## Ti-Al-Ru compound TiAlRu2 (#123)
DFT (PBE) results
formation energy: -0.73 eV/atom

## gallium yttrium nitride GaYN2 (#115)
PBEsol on HSE06 bands with spin–orbit coupling results
hole mobility at 300 K averaged over x, y and z: 38.94 cm² V⁻¹ s⁻¹
in-plane (ab) hole mobility at 300 K: 28.87 cm² V⁻¹ s⁻¹
hole mobility along the c axis at 300 K: 59.08 cm² V⁻¹ s⁻¹

## half-Heusler ScPdSb
DFT (PBEsol) results
remark: without LO-TO splitting
ω_max(Γ): 219 1/cm

## tungsten silicide WSi (#187)
DFT (PBEsol) results
volume: 14.7 A^3/atom